Computed values

crystal; space group; system; theory; calculated band gap [eV]
BaMg2AuAg; I4mm; (100) surface, 8.9 Å film; HSEsol; 0.00